We ran HSE06 (partly with r2SCAN force constants) + T-matrix and Boltzmann transport on substitutional Mn on the Si site in 4H-silicon carbide (P6₃mc) (quasicubic silicon position in the 4H lattice, net charge +1, 2 unpaired e⁻, defect conc. 1 x 10^20 cm^-3, free-carrier scattering not included) (remark: the same calculation in r2SCAN missed its lab check on dopants that give free carriers; the defect's scattering is probably a little low; leaves out scattering by the defect's spin or reorientation; from a small supercell, whose images affect the defect strongly) and found that its κ_lat perpendicular to c at room temperature is 256 W/mK and its lattice thermal conductivity along the c axis at room temperature is 223 W/mK.